Computed values

When Rh3InGaS2 (R-3m) is calculated with DFT-r2SCAN, the volume is 17 Å³ per atom.
We ran DFT-PBEsol on the (010) surface of TaPt5 (Cmmm) (11.8 Å film) and found that its surface energy is 1.9 J/m².
When a sheet of PbMnBr4 (P2/m) (3 layers) is calculated with r²SCAN+D3(BJ), the largest spin moment on one atom is 4.627 μB.
We ran rMS-RPBEl on a Mn substitutional on Pb (MnPb) in PbSe2 (I4/mcm, #140) (sublattice concentration 1/8) and found that its substitution energy is 0.3 eV.